First-principles data

Q: What does r2SCAN with semicore states give for an In atom (bonded to 5 O at 2.02 to 2.47 Å) in a-In-Zn-O (cation ratio In:Zn = 2:1) (defect-free, melt-quenched sample 5) (remark: such values missed their lab check, which had only other elements; a learned potential made the glass)?
A: The quadrupole coupling C_Q of ¹¹⁵In is -467 MHz.

Task: estimate the LAK on r2SCAN geometries result for an In atom (bonded to 5 O; 3.71 Å from the defect) at an O vacancy (charge 0; the missing O was bonded to 3 In and 1 Zn; nearest metals In at 2.0 Å, In at 2.2 Å, In at 2.5 Å, Zn at 3.3 Å and In at 3.5 Å) in amorphous In-Zn oxide (In:Zn = 5:1) (remark: such values missed their lab check, which had only other elements; a learned potential made the glass; it may ionize in a larger cell; the sign means little, as η is near 1).
Answer: quadrupole coupling C_Q of ¹¹⁵In 115 MHz

Q: What does LAK on r2SCAN geometries give for an In atom (bonded to 6 O at 2.10 to 2.30 Å) in In$_{2}$O$_{3}$ in the amorphous phase (defect-free, melt-quenched sample 5) (remark: such values missed their lab check, which had only other elements; a learned potential made the glass)?
A: The quadrupole coupling C_Q of ¹¹⁵In is 241 MHz.

Task: estimate the LAK on r2SCAN geometries result for an In atom (bonded to 5 O at 2.13 to 2.16 Å) in a-InGaZnO (In:Ga:Zn = 3:1:1) (defect-free, melt-quenched sample 6) (remark: such values missed their lab check, which had only other elements; a learned potential made the glass).
Answer: quadrupole coupling C_Q of ¹¹⁵In 214 MHz